DFT results

Task: estimate the r2SCAN+rVV10 result for CsAu2PSe4 (space group I222).
Answer: splitting of the top two valence bands 0.30 eV

Q: What does r2SCAN+SOC give for InTeS (space group P21/c)?
A: The valence-band spin-splitting energy is 0.00 meV, the valence-band linear Rashba/Dresselhaus spin-splitting coefficient is 0.00 eV Å, the SOC-induced conduction-band spin splitting is 0.00 meV and the spin-splitting coefficient α_CB is 0.00 eV Å.